Computed values

At the ωB97M-V/SMD//B3LYP-D4 level, the first transition state in the aqueous oxidation of the Si-C bond of Si(OSiH3)(OH)2-CH3 (a cluster model of a low-k organosilicate) by H2O2 (3 further explicit waters, etchant at 1 mol/L, multistep oxidation; at this point: Si-O forms and 2 H transfers) shows a Si-C Wiberg bond order (bond to the leaving group) of 0.75, an intrinsic atomic orbital charge on the central Si of 1.77 e, an intrinsic atomic orbital charge on the leaving C of -0.92 e and a Si-O Wiberg bond order (forming bond) of 0.41.